First-principles data

crystal; symmetry; method; result
Sr₃Ga₂Sn₃; Cmcm, #63; DFT (r2SCAN); "occupation n_4s per Ga atom 1.3; barycentre of the filled part of the Ga 4s band referenced to the Fermi energy -6.68 eV; occupation n_4p per Ga atom 2.4; barycentre of the filled part of the Ga 4p band referenced to the Fermi energy -3.26 eV; occupation n_5s per Sn atom 1.5; barycentre of the filled part of the Sn 5s band referenced to the Fermi energy -7.30 eV"
V₄W₅Mo₂; C2/m, #12; DFT (r2SCAN); "occupation n_3d per V atom 3.9; barycentre of the filled part of the V 3d band referenced to the Fermi energy -1.58 eV; occupation n_5d per W atom 5.0; barycentre of the filled part of the W 5d band referenced to the Fermi energy -2.56 eV; occupation n_4d per Mo atom 5.3; barycentre of the filled part of the Mo 4d band referenced to the Fermi energy -2.54 eV"
Zn3AsBr3; Pm; r²SCAN+rVV10; "occupation n_4p per Br atom 5.6; VBM-referenced center of mass of the occupied Br 4p partial DOS -3.59 eV"
YNiGe₃; I4mm, #107; DFT (r2SCAN); "occupation n_4d per Y atom 2.1; barycentre of the filled part of the Y 4d band referenced to the Fermi energy -3.53 eV; occupation n_3d per Ni atom 8.9; barycentre of the filled part of the Ni 3d band referenced to the Fermi energy -2.85 eV; occupation n_4s per Ge atom 1.4; barycentre of the filled part of the Ge 4s band referenced to the Fermi energy -8.99 eV"